Task: estimate the hybrid DFT (HSE06) result for a Pt substitutional on Pd in Sr<sub>2</sub>PdNiAs<sub>4</sub> in #6 (1 in every 4 substituted).
Answer: substitution energy -0.06 eV

Q: What does EAM (force field) give for Ag<sub>2</sub>Cu<sub>5</sub> in #166?
A: The lowest zone-center optical phonon frequency (negative if imaginary) is 41.07 cm-1.

Q: What does DFT-PBEsol give for the (001) surface of Sc5BiSe4 in Immm (9.7 Å film)?
A: The surface energy is 0.94 J/m2.

Task: estimate the AM05 result for a Ge substitutional on Al (site 2 of 5) in In<sub>3</sub>Al<sub>5</sub>N<sub>6</sub>P<sub>2</sub> in #156 (1 in every 15 substituted).
Answer: density of states within about 0.4 eV of the Fermi energy 0.093 states/eV per atom

Task: estimate the vdW-DF result for a (11-20)-oriented surface of TiTaW in #156 (9.0 Å thick film).
Answer: electron work function 4.20 eV

Task: estimate the hybrid DFT (HSE06) result for Cu<sub>3</sub>VSe<sub>2</sub>Te<sub>2</sub> in #35.
Answer: calculated largest eigenvalue gap in the neighborhood of the Fermi level 1.253 eV and calculated gap between the highest occupied and lowest unoccupied levels 1.253 eV

Q: What does PBEsol+DMFT give for ZrNiSi in #139?
A: The largest local d moment surviving at long times in the paramagnet is 0.102 Bohr magnetons, the maximum instantaneous local moment of a d shell is 1.015 Bohr magnetons and the quasiparticle mass enhancement 1/Z is 1.216.

Q: What does TPSS give for a (110)-oriented surface of Sr<sub>2</sub>RuH<sub>6</sub> in #225 (8.0 Å thick film)?
A: The calculated direct band gap is 1.977 eV.

Task: estimate the r2SCAN+SOC result for a neutral vacancy on the Se sublattice in LaYSeS in #160 (periodic cell with 28 atoms).
Answer: density of states within about 0.4 eV of the Fermi energy 0.478 states/eV per atom

Q: What does DFT-PBEsol give for BeCd<sub>2</sub>ZnS<sub>4</sub> in #160?
A: The formation energy per atom is -0.69 eV/atom.

Q: What does DFT (r2SCAN) give for Nb3WMo2 in Cmmm?
A: The V/N is 16.7 Å3/atom.

Q: What does DFT (r2SCAN) give for Ti<sub>5</sub>Zn<sub>4</sub>Al in #123 (remark: doubtful)?
A: The V/N is 15.5 Å3/atom.

Q: What does hybrid DFT (HSE06) give for the (10-10) surface of MnAl6Si2 in P-62m (5.9 Å film)?
A: The calculated bandgap energy is 0.00 eV.

Q: What does DFT-PBEsol give for the neutral O interstitial in TaW<sub>4</sub>N<sub>5</sub> in #8 (periodic cell with 30 atoms)?
A: The density of states within about 0.4 eV of the Fermi energy is 0.395 states/eV per atom.

Task: estimate the DFT (LDA) result for the (100) surface of NiAl2 in C2/m (12.8 Å film) (remark: doubtful).
Answer: density of states within about 0.2 eV of the Fermi energy 0.526 states/eV per atom

Q: What does hybrid DFT (HSE06) give for a (100)-oriented surface of PbSn<sub>2</sub>Te<sub>3</sub> in #71 (11.2 Å thick film)?
A: The valence band maximum below the vacuum level is 4.43 eV.